Computed values

Compound & Space group & System & Theory & Remark & Result \\
\hline
Mn$_{2}$NbHf & Fm$\bar{3}$m & - & DFT (LDA) & - & density of states within about 0.2 eV of the Fermi energy 0.901 states/eV per atom; mean magnitude of the group velocity on the Fermi surface 3.571 10⁵ m/s; largest on-site spin moment 0.000 μ_B \\
Mn$_{5}$MoV$_{4}$ & P4/mmm & (110) face, 8.1 Å thick film & DFT-PBEsol & - & density of states within about 0.2 eV of the Fermi energy 0.998 states/eV per atom \\
Cu$_{5}$Au$_{6}$Ni & Immm & (001) face, 6.0 Å thick film & DFT (LDA) & - & density of states within about 0.2 eV of the Fermi energy 0.466 states/eV per atom \\
PdNb$_{2}$ & Fmmm & - & HISS+SOC & - & density of states within about 0.2 eV of the Fermi energy 0.566 states/eV per atom; mean magnitude of the group velocity on the Fermi surface 6.170 10⁵ m/s \\
SnGa$_{2}$Au$_{2}$ & P6$_{3}$/mmc & (0001) face, 6.4 Å thick film & rev-vdW-DF2 & doubtful & density of states within about 0.2 eV of the Fermi energy 0.541 states/eV per atom \\
ZnRh$_{2}$Ir & I$\bar{4}$m2 & (100) face, 3.8 Å thick film & rev-vdW-DF2 & - & density of states within about 0.2 eV of the Fermi energy 1.178 states/eV per atom \\
V3GaC & Cmcm & - & HSE12 & - & density of states within about 0.2 eV of the Fermi energy 0.306 states/eV per atom \\
MoWNbSe$_{6}$ & Cm & two-dimensional crystal, 1-layer-thick film & optB88-vdW & - & density of states within about 0.2 eV of the Fermi energy 0.512 states/eV per atom \\
Sc5MnCu4 & P4/mmm & - & HISS & - & density of states within about 0.2 eV of the Fermi energy 0.511 states/eV per atom; spin polarisation in the vicinity of the Fermi level 2.96 %; largest on-site spin moment 4.392 μ_B \\
Ir$_{2}$SrSi$_{2}$ & I4/mmm & (100) face, 12.3 Å thick film & DFT-PBEsol & - & density of states within about 0.2 eV of the Fermi energy 0.486 states/eV per atom \\
CoSc$_{2}$SiGe & C2/m & (001) face, 8.3 Å thick film & r2SCAN+rVV10 & - & density of states within about 0.2 eV of the Fermi energy 0.516 states/eV per atom \\
Nb$_{4}$B$_{2}$SnGe & P$\bar{6}$m2 & (11$\bar{2}$0) face, 4.9 Å thick film & DFT-r2SCAN & doubtful & density of states within about 0.2 eV of the Fermi energy 0.519 states/eV per atom \\